Simulation summary

B2 CoFe in Pm-3m, no. 221, +3% biaxial strain in the (110) plane by r²SCAN → ⟨σ∥⟩ (tension positive) 10.88 GPa
orthorhombic HgPb₃Se₂Te₂ in Cmmm, no. 65, +1.2% biaxial strain in the (010) plane by vdW-DF2 → ⟨σ∥⟩ (tension positive) 0.956 GPa
orthorhombic Cr₂Ir intermetallic in Cmcm, no. 63, +3% biaxial strain in the (001) plane, other dimensions held by r²SCAN → ⟨σ∥⟩ (tension positive) 15.45 GPa
triclinic C₁₇H₁₅NO₄ in P1, no. 1, -2% biaxial strain in the (001) plane by r2SCAN+D3(BJ) → ⟨σ∥⟩ (tension positive) -0.272 GPa
tetragonal Sc₂ZnSb₄ (scandium zinc antimonide) in P-4m2, no. 115, +0.8% biaxial strain in the (001) plane by PBEsol → ⟨σ∥⟩ (tension positive) 0.795 GPa
orthorhombic ordered ZrIn₀.₅Al₀.₂₅Ga₀.₂₅ in Cmmm, no. 65, -2% biaxial strain in the (001) plane by HSE06 → ⟨σ∥⟩ (tension positive) -4.711 GPa
SnSi3O8 in C2, +3% biaxial strain in the (001) plane by r²SCAN → ⟨σ∥⟩ (tension positive) 0.942 GPa
MnO in R-3m, -2.4% biaxial strain in the (0001) plane by PBEsol (remark: doubtful) → ⟨σ∥⟩ (tension positive) -6.655 GPa
monoclinic ordered Ac₂Si₀.₅Ge₀.₅I₂ in P2/m, no. 10, +2.4% biaxial strain in the (001) plane, other dimensions held by PET-OMat-S+D3(BJ) (machine-learned potential) → ⟨σ∥⟩ (tension positive) 1.418 GPa
B2 NiMn, +0.5% biaxial strain in the (001) plane by r²SCAN → ⟨σ∥⟩ (tension positive) 0.996 GPa
A15 Cr₃Ir, +1.5% biaxial strain in the (001) plane by r²SCAN (remark: doubtful) → ⟨σ∥⟩ (tension positive) 7.162 GPa
rhombohedral K₃TeO₃F₃ in R3, no. 146, +3% biaxial strain in the (0001) plane, other dimensions held by PBEsol → ⟨σ∥⟩ (tension positive) 2.405 GPa